Calculated properties

second transition state in the aqueous oxidation of the Ga-P bond of Ga(OH)2(H2O)-PH2 (a cluster model of GaP) by H2O2 with H3O⁺, 3 further explicit waters, etchant at 1 mol/L, its parts already together, multistep oxidation; at this point: Ga-O forms and 2 H transfers | B3LYP-D4/C-PCM | Ga–P distance to the leaving group: 2.610 Å | abs(ν_imag): 411 cm-1 | interatomic distance r(Ga-O) for the developing bond: 2.093 Å | angle between the forming bond and the leaving-group bond: 176 degrees
Int-1 in the solution-phase oxidation of the Ga-P bond in the GaP model GaCl2(H2O)-PH2 by H2O2 in water, 3 further explicit waters, etchant at 1 mol/L, multistep oxidation; at this point: with the bond whole and no new group other than water on the metal | B3LYP-D4/C-PCM | Ga–P distance to the leaving group: 2.631 Å
third transition state for Ga–P bond cleavage in Ga(OH)2(H2O)-PH2 (GaP cluster model) by HF in water, no further explicit waters, etchant at 1 mol/L, a path on which the metal first binds the new group; at this point: Ga-P breaks | B3LYP-D4/C-PCM | Ga–P distance to the leaving group: 3.748 Å | abs(ν_imag): 41 cm-1